DFT results

[r2SCAN with spin-orbit coupling, self-consistent] rhombohedral FeCdBi2O6 (R3, rhombohedral): MCA constant K from self-consistent r2SCAN calculations = -0.21 MJ/m³, self-consistent r2SCAN magnetic anisotropy energy per magnetic atom = -0.176 meV
[r2SCAN+U] trigonal Mn7Ni4ZnF24 (P312, trigonal): mass per unit volume = 4.36 g cm⁻³, decomposition energy (negative if stable) = 34 meV per atom